DFT results

With PBEsol, we obtain for a neutral Li interstitial in ScGaN2 (P3m1) (36-atom cell, from the pure elements) an E_form of 1.20 eV.